Calculated properties

Q: What does r²SCAN (on a learned potential's structures, which DFT didn't relax again where its forces were small, with any size correction from that potential's own relaxations) give for Ca<sub>2</sub>Ge<sub>3</sub>O<sub>8</sub> (C2/m)?
A: The O vacancy migration barrier along the lowest-energy path is 0.49 eV.

Q: What does r²SCAN+U (on a learned potential's structures, which DFT didn't relax again where its forces were small, with any size correction from that potential's own relaxations) give for NiGe(BO<sub>3</sub>)<sub>2</sub> (R-3)?
A: The O vacancy migration barrier along the lowest-energy path is 1.33 eV.

Q: What does r²SCAN (on a learned potential's structures, which DFT didn't relax again where its forces were small, with any size correction from that potential's own relaxations) give for Sc2IrO6 (P42/mnm) (remark: here with no correction for the supercell's size)?
A: The O vacancy migration barrier along the lowest-energy path is 1.56 eV.

Task: estimate the r²SCAN+U (on a learned potential's structures, which DFT didn't relax again where its forces were small, with any size correction from that potential's own relaxations) result for inverse spinel NiFe<sub>2</sub>O<sub>4</sub> (Imma) (remark: here with no correction for the supercell's size).
Answer: O vacancy migration barrier along the lowest-energy path 0.94 eV

Task: estimate the r²SCAN (on a learned potential's structures, which DFT didn't relax again where its forces were small, with any size correction from that potential's own relaxations) result for Cr<sub>2</sub>UO<sub>6</sub> (P-31m) (remark: here with no correction for the supercell's size).
Answer: O vacancy migration barrier along the lowest-energy path 1.43 eV

Q: What does r²SCAN+U (on a learned potential's structures, which DFT didn't relax again where its forces were small, with any size correction from that potential's own relaxations) give for NiSn(BO<sub>3</sub>)<sub>2</sub> (R-3) (remark: here with no correction for the supercell's size)?
A: The O vacancy migration barrier along the lowest-energy path is 1.22 eV.

Task: estimate the r²SCAN (on a learned potential's structures, which DFT didn't relax again where its forces were small, with any size correction from that potential's own relaxations) result for Ca3Hf2O7 (Cmc21) (remark: here with no correction for the supercell's size).
Answer: O vacancy migration barrier along the lowest-energy path 0.82 eV

Task: estimate the r²SCAN (on a learned potential's structures, which DFT didn't relax again where its forces were small, with any size correction from that potential's own relaxations) result for delafossite CuInO<sub>2</sub> (R-3m).
Answer: O vacancy migration barrier along the lowest-energy path 0.61 eV

Task: estimate the r²SCAN (on a learned potential's structures, which DFT didn't relax again where its forces were small, with any size correction from that potential's own relaxations) result for GdNbO<sub>4</sub> (C2/c) (remark: here with no correction for the supercell's size).
Answer: O vacancy migration barrier along the lowest-energy path 0.65 eV

Q: What does r²SCAN (on a learned potential's structures, which DFT didn't relax again where its forces were small, with any size correction from that potential's own relaxations) give for pyrochlore Gd<sub>2</sub>Hf<sub>2</sub>O<sub>7</sub> (remark: here with no correction for the supercell's size)?
A: The O vacancy migration barrier along the lowest-energy path is 0.87 eV.

Task: estimate the r²SCAN+U (on a learned potential's structures, which DFT didn't relax again where its forces were small, with any size correction from that potential's own relaxations) result for triclinic CuWO4 (P-1).
Answer: O vacancy migration barrier along the lowest-energy path 1.18 eV

Q: What does r²SCAN (on a learned potential's structures, which DFT didn't relax again where its forces were small, with any size correction from that potential's own relaxations) give for Tm4Zr3O12 (P-1) (ion: O, by: vacancy, directions: 1)?
A: The O vacancy migration barrier along the lowest-energy path is 0.72 eV.

Q: What does r²SCAN (on a learned potential's structures, which DFT didn't relax again where its forces were small, with any size correction from that potential's own relaxations) give for Sr6VO8 (Fm-3m)?
A: The O vacancy migration barrier along the lowest-energy path is 0.77 eV.

Task: estimate the r²SCAN+U (on a learned potential's structures, which DFT didn't relax again where its forces were small, with any size correction from that potential's own relaxations) result for CaCu<sub>3</sub>O<sub>4</sub> (Pm-3n) (ion: O, by: vacancy, directions: 1).
Answer: O vacancy migration barrier along the lowest-energy path 0.59 eV

Q: What does r²SCAN (on a learned potential's structures, which DFT didn't relax again where its forces were small, with any size correction from that potential's own relaxations) give for K-phase YSiO<sub>2</sub>N (C2/c) (remark: here with no correction for the supercell's size)?
A: The O vacancy migration barrier along the lowest-energy path is 1.43 eV.

Task: estimate the r²SCAN+U (on a learned potential's structures, which DFT didn't relax again where its forces were small, with any size correction from that potential's own relaxations) result for Ca<sub>3</sub>WO<sub>6</sub> (R-3) (remark: here with no correction for the supercell's size).
Answer: O vacancy migration barrier along the lowest-energy path 1.70 eV